HfAl2 (Fd-3m), (110) surface by DFT-r2SCAN -> E$_{surf}$ 1.8 J m-2
Zr5NbC6 (C2/m), dilute Se solute by DFT-r2SCAN -> solution energy of Se on the C site 0.31 eV, ΔH$_{sol}$(Se on C site) at saturation 2.51 eV, Se_C defect relaxation volume ΔV$_{rel}$ 14.2 Å^3